DFT results

Crystal	System	Theory	Remark	Result
low-density a-InGaZnO4 model with ρ = 4.75 g·cm⁻³	O atom (bonded to 1 Ga and 3 Zn at 1.84 to 2.07 Å), non-defective cell, melt-quench realization 3	HSE06 on r²SCAN geometries	such values missed their lab check; a learned potential made the glass	C_Q(¹⁷O) 3.00 MHz
amorphous In-Ga-Zn-O (In:Ga:Zn = 2:1:1)	O atom (bonded to 1 In and 2 Ga at 1.80 to 2.20 Å), non-defective cell, melt-quench realization 5	HSE06 on r²SCAN geometries	such values missed their lab check; a learned potential made the glass	C_Q(¹⁷O) 5.30 MHz
amorphous In-Ga-Zn-O (In:Ga:Zn = 10:1:1)	O atom (bonded to 2 In and 1 Ga; 3.65 Å from the defect) at an O vacancy (charge +2; the missing O was bonded to 3 In; nearest metals In at 1.7 Å, In at 2.3 Å, In at 2.4 Å, In at 3.1 Å and In at 3.3 Å)	r2SCAN meta-GGA	such values missed their lab check; a learned potential made the glass; includes a lasting rearrangement of the glass; the sign means little, as η is near 1	C_Q(¹⁷O) 4.89 MHz; electric field gradient asymmetry parameter 0.91
a-InZnO (In:Zn = 1:5)	O atom (bonded to 4 Zn; 3.03 Å from the defect) at interstitial H (charge -1; as H on metal; nearest metals Zn at 1.6 Å, Zn at 1.9 Å, Zn at 2.4 Å, Zn at 2.4 Å and Zn at 2.9 Å)	r2SCAN meta-GGA	such values missed their lab check; a learned potential made the glass; usually not the lowest form at this charge	C_Q(¹⁷O) -3.04 MHz; electric field gradient asymmetry parameter 0.58
amorphous In2O3 (a-In2O3)	O atom (neighbours In at 2.13 Å (which has 6 O), In at 2.13 Å (5 O), In at 2.21 Å (6 O), In at 2.31 Å (5 O); 2.99 Å from the defect) at an O vacancy holding one H (charge +1; as H on metal; the missing O was bonded to 4 In; nearest metals In at 2.2 Å, In at 2.2 Å, In at 2.4 Å, In at 2.6 Å and In at 3.6 Å)	r2SCAN meta-GGA	such values missed their lab check; a learned potential made the glass; includes a lasting rearrangement of the glass; the sign means little, as η is near 1	C_Q(¹⁷O) 2.90 MHz; electric field gradient asymmetry parameter 0.91
amorphous In-Ga-Zn-O (In:Ga:Zn = 5:1:6)	O atom (bonded to 2 In, 1 Ga and 1 Zn; 3.13 Å from the defect) at interstitial H (charge -1; as a hydroxyl; nearest metals Zn at 2.4 Å, Zn at 2.5 Å, In at 2.6 Å, In at 2.6 Å and In at 3.1 Å)	LAK on r²SCAN geometries	such values missed their lab check; a learned potential made the glass; it may ionize in a larger cell; metals trap two of the electrons, and in HSE06 such forms are almost never as stable as charge +1; includes a lasting rearrangement of the glass	C_Q(¹⁷O) 2.22 MHz
amorphous In-Ga-Zn oxide (In:Ga:Zn = 2:1:2)	O atom (neighbours Zn at 1.97 Å (which has 4 O), In at 2.13 Å (6 O), Zn at 2.13 Å (4 O), In at 2.15 Å (5 O); 2.89 Å from the defect) at an O vacancy (charge +2; the missing O was bonded to 2 Ga and 1 Zn; nearest metals Zn at 2.1 Å, Ga at 2.3 Å, Ga at 2.8 Å, Zn at 3.1 Å and In at 3.1 Å)	r2SCAN meta-GGA	such values missed their lab check; a learned potential made the glass	C_Q(¹⁷O) 3.01 MHz; electric field gradient asymmetry parameter 0.52
amorphous In-Ga oxide (In:Ga = 3:1)	O atom (bonded to 3 In and 1 Ga at 1.98 to 2.54 Å), defect-free, quenched sample 1	HSE06 on r²SCAN geometries	such values missed their lab check; a learned potential made the glass	C_Q(¹⁷O) 2.41 MHz
amorphous In-Ga oxide (In:Ga = 1:1)	O atom (bonded to 2 In and 1 Ga; 3.68 Å from the defect) at interstitial H (charge +1; as a hydroxyl; nearest metals Ga at 2.4 Å, In at 2.7 Å, Ga at 2.8 Å, In at 2.9 Å and In at 3.1 Å)	LAK on r²SCAN geometries	such values missed their lab check; a learned potential made the glass; includes a lasting rearrangement of the glass	C_Q(¹⁷O) 5.59 MHz
amorphous In-Ga-Zn-O (In:Ga:Zn = 1:3:2)	O atom (bonded to 2 Ga and 1 Zn; 3.17 Å from the defect) at an O vacancy holding one H (charge +1; as H on metal; the missing O was bonded to 1 In, 1 Ga and 1 Zn; nearest metals Zn at 1.7 Å, Ga at 2.0 Å, In at 2.6 Å, Ga at 3.1 Å and Ga at 3.2 Å)	r2SCAN meta-GGA	such values missed their lab check; a learned potential made the glass	C_Q(¹⁷O) 4.71 MHz; electric field gradient asymmetry parameter 0.64
amorphous In-Ga-Zn-O (In:Ga:Zn = 1:4:1)	O atom (bonded to 2 In and 1 Ga; 3.24 Å from the defect) at an O vacancy holding one H (charge -1; as H on metal; the missing O was bonded to 1 In and 2 Ga; nearest metals Ga at 1.5 Å, In at 1.6 Å, Ga at 2.3 Å, Ga at 3.3 Å and Zn at 3.6 Å)	LAK on r²SCAN geometries	such values missed their lab check; a learned potential made the glass; metals trap two of the electrons, and in HSE06 such forms are almost never as stable as charge +1	C_Q(¹⁷O) 5.12 MHz
a-InZnO (In:Zn = 1:2)	O atom (bonded to 2 In and 2 Zn; 2.76 Å from the defect) at interstitial H (charge -1; as H on metal; nearest metals Zn at 1.6 Å, In at 2.0 Å, Zn at 2.3 Å, Zn at 2.8 Å and In at 3.3 Å)	r2SCAN meta-GGA	such values missed their lab check; a learned potential made the glass; usually not the lowest form at this charge	C_Q(¹⁷O) 2.08 MHz; electric field gradient asymmetry parameter 0.78